Calculated properties

[r2SCAN+rVV10] triclinic Br3Cl (P-1): per-atom electron population of the occupied Br(4p) states = 4.9, band center ε_4p − E_VBM of occupied Br states = -2.27 eV, per-atom electron population of the occupied Cl(3p) states = 5.2, band center ε_3p − E_VBM of occupied Cl states = -2.51 eV
[DFT-r2SCAN] tetragonal BaSr2LaPt (P4/mmm): per-atom electron population of the occupied Pt(5d) states = 9.2, band center ε_5d − EF of occupied Pt states = -3.38 eV